DFT results

K4NdEr3Se8 (space group R-3m)
functional: r2SCAN+rVV10
E$_{hull}$: 5 meV per atom
mass density: 5.22 g/cm^3

Cs2GeSe3 (space group C2/m)
functional: r2SCAN+rVV10
Ge-site V$_{zz}$: -8.20 ×10²¹ V/m²
quadrupole asymmetry parameter for germanium: 0.77
size of the Ge NMR quadrupolar coupling C$_Q$: 38.8 MHz
highest-frequency Ge NQR line: 6.15 MHz

As2 La3 N3 Ni2 (space group No. 139)
functional: DFT (r2SCAN)
formation energy from the elements: -1.13 eV per atom

Ga1 Nb3 O9 (space group No. 26)
functional: DFT (r2SCAN)
theoretical smallest direct gap: 3.08 eV

Ba2 Bi1 Rh4 Sn3 (space group No. 115)
functional: DFT (r2SCAN)
5p orbital population per Sn atom (occupied states): 2.8
mean energy of the filled tin 5p states measured from the Fermi level: -2.84 eV
6s orbital population per Bi atom (occupied states): 1.7
mean energy of the filled bismuth 6s states measured from the Fermi level: -11.24 eV
6p orbital population per Bi atom (occupied states): 3.4
mean energy of the filled bismuth 6p states measured from the Fermi level: -3.23 eV

Fe5 Pt3 (space group No. 65)
functional: DFT (r2SCAN)
d(log moment)/d(log volume): 0.39
bulk modulus: 203 GPa

Al1 Rh2 Ta1 (space group No. 139)
functional: DFT (r2SCAN)
4d orbital population per Rh atom (occupied states): 8.3
mean energy of the filled rhodium 4d states measured from the Fermi level: -3.67 eV
5d orbital population per Ta atom (occupied states): 3.8
mean energy of the filled tantalum 5d states measured from the Fermi level: -3.75 eV
3p orbital population per Al atom (occupied states): 2.3
mean energy of the filled aluminum 3p states measured from the Fermi level: -4.17 eV

As2 Ni1 O1 (space group No. 11)
functional: DFT (r2SCAN)
minimum nickel–oxygen bond distance d$_{min}$: 1.87 Å
minimum nickel–arsenic bond distance d$_{min}$: 2.36 Å
d$_{NN}$(As–As): 2.49 Å